Relaxed structures from a DFT study of a free-standing 1.73 nm thick (100) film of NbAs (I41md); 10 atomic layers

They can include metastable forms, forms that only their symmetry keeps from distorting, and reference structures, such as a clean host or a free molecule. Many lattices were held, and may come from another functional.

A film (20 As and 20 Nb atoms), relaxed in PBEsol:
40
Lattice="3.4692 0 0 0 11.7848 0 0 0 30.6" pbc="T T F"
As 0 9.904 7.543
As 1.735 1.207 7.559
Nb 0 3.147 7.729
Nb 1.735 5.521 7.706
Nb 0 0.052 9.186
As 0 6.814 9.216
Nb 1.735 8.884 9.219
As 1.735 3.846 9.498
As 1.735 0.921 10.994
Nb 1.735 5.926 11.025
As 0 9.831 10.95
Nb 0 2.884 11.13
As 0 6.889 12.736
Nb 1.735 8.858 12.683
Nb 0 11.782 12.706
As 1.735 3.94 12.775
As 1.735 0.982 14.423
As 0 9.814 14.42
Nb 0 2.95 14.479
Nb 1.735 5.918 14.465
Nb 0 0.026 16.135
Nb 1.735 8.842 16.121
As 1.735 3.922 16.18
As 0 6.874 16.177
As 0 9.832 17.825
As 1.735 0.996 17.864
Nb 0 2.966 17.917
Nb 1.735 5.89 17.894
Nb 1.735 8.776 19.47
Nb 0 0.034 19.575
As 1.735 3.938 19.65
As 0 6.813 19.606
As 0 9.739 21.102
As 1.735 0.922 21.384
Nb 0 2.992 21.381
Nb 1.735 5.944 21.414
Nb 1.735 9.039 22.871
Nb 0 11.414 22.894
As 0 7.099 23.041
As 1.735 4.012 23.057

A film (20 As and 20 Nb atoms), relaxed in r2SCAN:
40
Lattice="3.4692 0 0 0 11.7848 0 0 0 30.6" pbc="T T F"
As 1.735 1.187 7.426
As 0 9.885 7.445
Nb 0 3.15 7.613
Nb 1.735 5.478 7.587
Nb 0 0.037 9.091
As 0 6.818 9.116
Nb 1.735 8.901 9.147
As 1.735 3.847 9.419
As 1.735 0.92 10.928
As 0 9.842 10.903
Nb 1.735 5.926 10.96
Nb 0 2.892 11.075
Nb 1.735 8.869 12.649
Nb 0 0.006 12.672
As 1.735 3.945 12.74
As 0 6.891 12.694
As 1.735 0.986 14.417
As 0 9.825 14.408
Nb 0 2.961 14.471
Nb 1.735 5.921 14.451
Nb 0 0.029 16.149
Nb 1.735 8.853 16.129
As 1.735 3.933 16.192
As 0 6.878 16.183
As 1.735 0.999 17.906
Nb 1.735 5.898 17.928
As 0 9.837 17.86
Nb 0 2.976 17.951
Nb 1.735 8.784 19.525
Nb 0 0.034 19.64
As 1.735 3.949 19.697
As 0 6.813 19.672
As 0 9.74 21.181
As 1.735 0.925 21.484
Nb 0 3.008 21.453
Nb 1.735 5.929 21.509
Nb 1.735 9.043 22.987
Nb 0 11.37 23.013
As 1.735 3.993 23.155
As 0 7.08 23.174

A film (20 As and 20 Nb atoms, net moment 1.4 μB), relaxed in r2SCAN:
40
Lattice="3.4692 0 0 0 11.7848 0 0 0 30.6" pbc="T T F"
As 1.735 1.173 7.444
As 0 9.879 7.449
Nb 0 3.101 7.623
Nb 1.735 5.546 7.595
Nb 0 0.032 9.1
As 0 6.822 9.136
Nb 1.735 8.895 9.15
As 1.735 3.857 9.393
As 1.735 0.93 10.931
As 0 9.837 10.906
Nb 1.735 5.92 10.966
Nb 0 2.906 11.055
Nb 0 0.007 12.669
As 1.735 3.942 12.736
As 0 6.886 12.697
Nb 1.735 8.864 12.652
As 1.735 0.985 14.415
As 0 9.823 14.409
Nb 0 2.96 14.467
Nb 1.735 5.918 14.453
Nb 0 0.025 16.147
Nb 1.735 8.853 16.133
As 1.735 3.931 16.191
As 0 6.877 16.185
As 1.735 0.994 17.903
Nb 0 2.972 17.948
Nb 1.735 5.899 17.931
As 0 9.835 17.864
Nb 1.735 8.799 19.545
Nb 0 0.028 19.634
As 1.735 3.945 19.694
As 0 6.823 19.669
As 0 9.75 21.207
Nb 0 3.003 21.45
As 1.735 0.93 21.464
Nb 1.735 5.924 21.5
Nb 1.735 8.994 22.977
Nb 0 11.438 23.005
As 1.735 3.986 23.151
As 0 7.065 23.156
